{"formula": "bare Ru(0001) surface", "case": "reaction Hf(NMe2)4 → Hf(NMe2)3* + NMe2* (Hf(NMe2)4 = tetrakis(dimethylamido)hafnium) at a full inhibitor layer of HCOOH (bound by HCOOH → CHO2* + ½ H2; 7.6 per nm²), less one molecule per cell,, 1.57 nm² supercell, gas pressure 10 Pa", "xc": "transition-state theory on optB88-vdW//r2SCAN+rVV10", "remark": "not checked against measurements; the inhibitors move aside, over an unknown barrier; with estimated vibrations", "log10 of the rate constant of the reaction from the adsorbed state in s⁻¹ (250 °C)": -3.7}
{"formula": "non-crystalline Al2O3 with 7.2 surface OH groups per square nanometer", "case": "reaction Mo(CO)6 → Mo(CO)5* + CO at a full inhibitor layer of isopropanol (bound by iPrOH + OH* → C3H7O* + H2O; 3.6 per nm²), less one molecule per cell,, 1.11 nm² supercell, gas pressure 10 Pa", "xc": "transition-state theory on ωB97M-V//r2SCAN+rVV10", "remark": "not checked against measurements; one patch of a glass that a learned potential made; the slab has a lower form; with estimated vibrations", "log10 of the rate constant of the reaction from the adsorbed state in s⁻¹ (250 °C)": -2.9}
{"formula": "non-crystalline HfO2 with 6.7 surface OH groups per square nanometer", "case": "reaction O-[C4H12NSi]* + HfCl4 → O-HfCl3* + [C4H12NSi]Cl at a full inhibitor layer of bis(dimethylamino)dimethylsilane (bound by SiMe2(NMe2)2 + H* → SiC4H12N* + C2H7N; 1.7 per nm²), 1.19 nm² supercell, gas pressure 10 Pa", "xc": "transition-state theory on HSE06-D3(BJ)//r2SCAN+rVV10", "remark": "not checked against measurements; an unconfirmed saddle; one patch of a glass that a learned potential made; with estimated vibrations", "log10 of the rate constant of the reaction from the adsorbed state in s⁻¹ (250 °C)": -18.7}
{"formula": "bare C54-TiSi2(001)", "case": "reaction MoCl5 → MoCl4* + Cl* at a full inhibitor layer of trimethoxy(propyl)silane (bound by Si(nPr)(OMe)3 → SiC5H13O2* + CH3O*; 1.3 per nm²), 1.57 nm² cell, gas at 10 Pa", "xc": "transition-state theory on optB88-vdW//r2SCAN+rVV10", "remark": "not checked against measurements; an unconfirmed saddle; other bonds change too; the inhibitors move aside, over an unknown barrier; the slab has a lower form; with estimated vibrations", "log10 of the rate constant of the reaction from the adsorbed state in s⁻¹ (400 °C)": 12.4}
{"formula": "non-crystalline TiO2 with 4.1 surface OH groups per square nanometer", "case": "reaction HfCp2Me2 → Hf(C5H5)2Me* + Me* (HfCp2Me2 = bis(cyclopentadienyl)dimethylhafnium), 1.46 nm² supercell, gas pressure 10 Pa", "xc": "transition-state theory on HSE06-D3(BJ)//r2SCAN+rVV10", "remark": "r2SCAN+rVV10 missed its lab check on sticking probabilities; a lower path may exist; one patch of a glass that a learned potential made; with estimated vibrations", "log10 of the rate constant of the reaction from the adsorbed state in s⁻¹ (250 °C)": 4.1}
{"formula": "non-crystalline SiO2 with 4.1 surface OH groups per square nanometer", "case": "reaction [C4H12NSi]* + Mo(PhEt)2 → [C4H12NSi]Mo(PhEt)* + PhEt (Mo(PhEt)2 = bis(ethylbenzene)molybdenum) at a full inhibitor layer of bis(dimethylamino)dimethylsilane (bound by SiMe2(NMe2)2 + H* → SiC4H12N* + C2H7N; 2.1 per nm²), less one molecule per cell,, 1.45 nm² supercell, gas pressure 10 Pa", "xc": "transition-state theory on rev-vdW-DF2//r2SCAN+rVV10", "remark": "not checked against measurements; a lower path may exist; from a constrained structure, not a true saddle; one patch of a glass that a learned potential made; the reference layer relaxed to a lower form; the slab has a lower form; with estimated vibrations", "log10 of the rate constant of the reaction from the adsorbed state in s⁻¹ (250 °C)": -11.9}
{"formula": "Cu2O(100) with 5.6 bridging OH per nm² (a model of copper's native oxide)", "case": "reaction O-H* + HfI4 → O-HfI3* + HI, 1.43 nm² cell, gas at 10 Pa", "xc": "transition-state theory on optB88-vdW//r2SCAN+rVV10", "remark": "r2SCAN+rVV10 missed its lab check on sticking probabilities; includes a rearrangement of the surface; with estimated vibrations", "log10 of the rate constant of the reaction from the adsorbed state in s⁻¹ (250 °C)": 2.3}
{"formula": "amorphous WO3 with 4.1 × 10¹⁴ OH/cm² (model of W native oxide)", "case": "reaction HfI4 → HfI3* + I*, 1.46 nm² supercell, gas pressure 10 Pa", "xc": "transition-state theory on optB88-vdW//r2SCAN+rVV10", "remark": "r2SCAN+rVV10 missed its lab check on sticking probabilities; from a constrained structure, not a true saddle; one patch of a glass that a learned potential made; with estimated vibrations", "log10 of the rate constant of the reaction from the adsorbed state in s⁻¹ (250 °C)": 10.5}
{"formula": "amorphous Ta2O5 with 4.7 OH per nm², carrying the product of O-H* + Ru(dmbd)(CO)3 → O-Ru(CO)3(dmbd·H)*", "case": "reaction Ru(CO)3(dmbd·H)* + H2 → RuH(CO)3(dmbd·H)* + H* (with that H on an atom that held the fragment), 1.27 nm² supercell, gas pressure 10 Pa", "xc": "transition-state theory on optB88-vdW//r2SCAN+rVV10", "remark": "not checked against measurements; one patch of a glass that a learned potential made; the precursor's own reaction is doubtful; the saddle may be that of another motion; the slab has a lower form; with estimated vibrations", "log10 of the rate constant of the reaction from the adsorbed state in s⁻¹ (250 °C)": 0.0}
{"formula": "Si(100) (2×1) reconstructed surface with every dimer atom capped by one H", "case": "reaction butanal → C4H8O(H)* (in which the surface's Si-H bond parts, with what it took from the surface in brackets), 1.18 nm² supercell, gas pressure 10 Pa", "xc": "transition-state theory on optB88-vdW//r2SCAN+rVV10", "remark": "r2SCAN+rVV10 missed its lab check on sticking probabilities; with estimated vibrations", "log10 of the rate constant of the reaction from the adsorbed state in s⁻¹ (250 °C)": -0.1}
{"formula": "amorphous Si2N2O with 1.7 NH2, 3.4 OH and 3.4 NH per nm²", "case": "reaction O-H* + MoCl5 → O-MoCl4* + HCl at a full inhibitor layer of (dimethylamino)trimethylsilane (bound by SiMe3(NMe2) + H* → SiC3H9* + C2H7N; 2.5 per nm²), 1.18 nm² cell, gas at 10 Pa", "xc": "transition-state theory on HSE06-D3(BJ)//r2SCAN+rVV10", "remark": "not checked against measurements; its edge-sharing tetrahedra may be unusually reactive; its electronic state is in doubt; one patch of a glass that a learned potential made; the slab has a lower form; with estimated vibrations", "log10 of the rate constant of the reaction from the adsorbed state in s⁻¹ (400 °C)": -4.5}
{"formula": "amorphous Si3N4 with 4.3 NH2 and 4.3 NH per nm²", "case": "reaction N-H* + Ru(tmm)(CO)3 → N-Ru(CO)3(tmm·H)* (Ru(tmm)(CO)3 = tricarbonyl(trimethylenemethane)ruthenium) at a full inhibitor layer of butyltrihydroxysilane (bound by Si(nBu)(OH)3 + NH2* → SiC4H11O3* + NH3; 3.4 per nm²), 1.16 nm² cell, gas at 10 Pa", "xc": "transition-state theory on HSE06-D3(BJ)//r2SCAN+rVV10", "remark": "not checked against measurements; from a constrained structure, not a true saddle; its edge-sharing tetrahedra may be unusually reactive; one patch of a glass that a learned potential made; the slab has a lower form; with estimated vibrations", "log10 of the rate constant of the reaction from the adsorbed state in s⁻¹ (250 °C)": -31.7}
{"formula": "bare W(110)", "case": "reaction HexSH → C6H13S* + H* (by C-H scission; HexSH = hexanethiol), 1.13 nm² cell, gas at 10 Pa", "xc": "transition-state theory on optB88-vdW//r2SCAN+rVV10", "remark": "r2SCAN+rVV10 missed its lab check on sticking probabilities; with estimated vibrations", "log10 of the rate constant of the reaction from the adsorbed state in s⁻¹ (250 °C)": 5.8}
{"formula": "bare Mo(110)", "case": "reaction Mo(NtBu)2(NMe2)2 → Mo(NtBu)(NMe2)2* + NtBu* (Mo(NtBu)2(NMe2)2 = bis(tert-butylimido)bis(dimethylamido)molybdenum) at a full inhibitor layer of butanethiol (bound by BuSH → C4H9S* + ½ H2; 5.9 per nm²), less one molecule per cell,, 1.54 nm² cell, gas at 10 Pa", "xc": "transition-state theory on rev-vdW-DF2//r2SCAN+rVV10", "remark": "not checked against measurements; a surface atom is drawn up, over an unknown barrier; from a constrained structure, not a true saddle; its electronic state is in doubt; with estimated vibrations", "log10 of the rate constant of the reaction from the adsorbed state in s⁻¹ (250 °C)": -54.9}
{"formula": "bare TiN(100)", "case": "reaction [C4H7O]* + MoF6 → F* + [C4H7O]MoF5* at a full inhibitor layer of butanal (bound by butanal → C4H7O* + ½ H2; 5.6 per nm²), less one molecule per cell,, 1.78 nm² cell, gas at 10 Pa", "xc": "transition-state theory on optB88-vdW//r2SCAN+rVV10", "remark": "not checked against measurements; a lower path may exist; from a constrained structure, not a true saddle; the top may be a constrained point on the way into the layer; with estimated vibrations", "log10 of the rate constant of the reaction from the adsorbed state in s⁻¹ (400 °C)": -0.1}
{"formula": "bare Cu(111) surface", "case": "reaction HfCpCl3 → HfCl3* + C5H5* (HfCpCl3 = trichloro(cyclopentadienyl)hafnium) at a full inhibitor layer of butanethiol (bound by BuSH → C4H9S* + ½ H2; 6.1 per nm²), 1.48 nm² supercell, gas pressure 10 Pa", "xc": "transition-state theory on rev-vdW-DF2//r2SCAN+rVV10", "remark": "not checked against measurements; a surface atom is drawn up, over an unknown barrier; from a constrained structure, not a true saddle; its electronic state is in doubt; with estimated vibrations", "log10 of the rate constant of the reaction from the adsorbed state in s⁻¹ (250 °C)": -28.6}